Simulation summary

Formula	Case	Functional	Remark	Result
GaAs	oxygen-on-arsenic substitution adjacent to a sulfur-on-arsenic substitution, charge +1, spin 1/2, about Cs symmetry, nucleus: As with 4 Ga at 2.45 to 2.47 Å, 10.12 Å from the atom with the most spin	HSE06	this charge is never the stable one; the isotropic part lacks core polarization; in a test radical the isotropic part was over 25% off the all-electron value	smallest-magnitude principal value of the ⁷⁵As hyperfine tensor 4.54 MHz; intermediate-magnitude principal value of the ⁷⁵As hyperfine tensor 4.59 MHz; ⁷⁵As hyperfine principal component Azz (largest in magnitude) 8.93 MHz
the aqueous cleavage of the Ge-Ge bond of GeH2(GeH3)-GeH3 (a cluster model of germanium) by F⁻	2 further explicit waters, etchant at 1 mol/L, an alternative to the lowest path found, direct path with no adduct	ωB97M-V/C-PCM//B3LYP-D4	this method missed its lab check; rough, as a constrained structure stands in for a saddle; ωB97M-V's barriers for Ge and SiGe are far above those from measured etch rates	free energy of activation ΔG_act (25 °C, max. rise from reactants or any prior minimum) 133.5 kJ mol⁻¹
gaseous AsMe2(tBu)	name: (tert-butyl)dimethylarsine	G0W0@ωB97X-D3(BJ)//ωB97X-D3(BJ)	-	binding energy of the occupied level numbered 13 from the HOMO, degenerate sets counted once 18.9 eV
oxygen interstitial close to the amorphous ZrO₂/amorphous Al₂O₃ interface	distance to interface 2 = 2.6 Å, in a-Al₂O₃, local coordination 2 Al + 1 O at q = +2, 3 Al at q = -2	HSE06	one site in one model; this method missed its lab check; includes rebonding	ΔQ between the relaxed geometries of charge states +2 and 0 12.6 amu^½ Å
a-Si₃N₄ with NH₂ and NH (reconstructed) + 6.9 HF nm⁻²	recoil ejection of SiF2 from the surface, SiF₂ launched outward along the surface normal with 14.59 eV, all its atoms at one velocity, 2 Si-N surface bonds, Si 3.41 Å below the highest atom, 1.16 nm² cell at 0 K, single run, the outgoing fragment being the kicked atoms with any ligands still hanging on, minus any that broke away	r²SCAN molecular dynamics	a learned potential made the glass	m_sph of the departing fragment at t = 158.86 fs 0.43 Bohr magnetons; m_sph of the departing fragment at t = 209.94 fs 0.45 Bohr magnetons
C-type Y₂O₃	tin-on-yttrium substitution, charge -2, spin 1/2, on the Y site with 6 O at a mean 2.28 Å, about C3 symmetry, nucleus: Y with 6 O at 2.25 to 2.32 Å, 5.9 Å from the atom with the most spin, mean of 3 alike	PBEsol on HSE06 geometries	this charge is never the stable one; the isotropic part lacks core polarization	isotropic HFCC of ⁸⁹Y -0.78 MHz; anisotropic ⁸⁹Y hyperfine parameter b (A∥ = a + 2b) -0.10 MHz
H₂* → 2 H* on silicon-terminated TaSi₂(101̄2) precovered with 9.2 chlorine atoms per square nanometre	cell cross-section 1.53 nm^2	rev-vdW-DF2	this method missed its lab check on clean surfaces' barriers; the surface itself rearranges; the layer rearranges into a lower form than its reference; the layer has a lower arrangement that the search missed; counts from the reactant's rearranged layer; the top may be too high, as its layer is in a higher form than the reactant's; may include a further rebuilding of the surface; the layer is metastable; getting through the layer probably has a higher barrier	activation barrier relative to the adsorbed reactant 0.46 eV
ZnSnO₃ glass	reaction Sn-O + H2O → Sn-OH + H-O of one molecule with one Sn-O bond, at one 2.29 Å Sn–O bond chosen for a low-energy product, with the attacked Sn bonded to 6 O and the leaving O bonded to 2 Zn and 2 Sn at 97°, 102° and 133° to the bond	r²SCAN+rVV10	this method missed its lab check on reaction energies; a learned potential made the glass; other bonds change too; the search is unsure in glasses with a metal; the attacked bond doesn't fully break	ΔG_rxn (25 °C, each gas at 1 bar) 0.12 eV; ΔG_rxn (400 °C, each gas at 1 bar) 0.79 eV; ΔG_rxn (900 °C, each gas at 1 bar) 1.64 eV
amorphous In-Ga-O with In:Ga = 1:5	O atom (bonded to 3 Ga; 3.80 Å from the defect) at an O vacancy (charge 0; the missing O was bonded to 1 In and 2 Ga; nearest metals Ga at 1.6 Å, Ga at 2.1 Å, In at 2.2 Å, Ga at 3.0 Å and Ga at 3.3 Å)	r2SCAN	such values missed their lab check; a learned potential made the glass	¹⁷O NMR quadrupolar coupling parameter C_Q 4.82 MHz; electric field gradient asymmetry parameter 0.56
amorphous In-Zn-O with In:Zn = 2:1	O atom (bonded to 3 In and 1 Zn; 3.92 Å from the defect) at interstitial H (charge -1; as H on metal; nearest metals In at 1.8 Å, In at 1.9 Å, Zn at 2.6 Å, In at 3.2 Å and Zn at 3.5 Å)	HSE06 on r²SCAN geometries	such values missed their lab check; a learned potential made the glass; usually not the lowest form at this charge	¹⁷O NMR quadrupolar coupling parameter C_Q -2.58 MHz
sublimation Al2(CH2SiMe3)4(OSiMe3)2(s) → Al2(CH2SiMe3)4(OSiMe3)2(g) (CH2SiMe3 has SMILES C[Si](C)(C)[CH2-])	hypothetical molecular crystal built by substitution into the In analogue's structure, P1̄, 2 f.u. per primitive cell	r²SCAN-D4//rev-vdW-DF2	the same calculation in rev-vdW-DF2 missed its lab check on differences between like compounds	static-lattice sublimation energy 138.3 kJ mol⁻¹; approximate solid-to-gas enthalpy change at 298 K (static energy change − 2RT) 133.3 kJ mol⁻¹; ΔE_disp (D4 part of the static sublimation energy) 105.9 kJ mol⁻¹
hafnon (HfSiO₄)	aluminum-on-silicon substitution adjacent to a silicon-on-hafnium antisite defect, lowest-energy configuration for each charge state	HSE06	the pair may not be bound; not checked against measurements	V_rel (q = -3, EF = VBM) 17.3 Å³; trace of the relaxation volume tensor for q = -3, EF at the CBM 5.4 Å³; rate of change of the formation energy with equibiaxial tensile strain in (001), charge -3, Fermi level at the top of the valence band -240 meV/%; dE_f/dε for uniaxial stress ∥ [100] (ε > 0 in tension, q = -3, EF = E_VBM, min. over orientations) -120 meV/%; formation energy change per unit tensile strain under [100] uniaxial stress, highest value over orientations, q = -3, EF at the valence band maximum -109 meV/%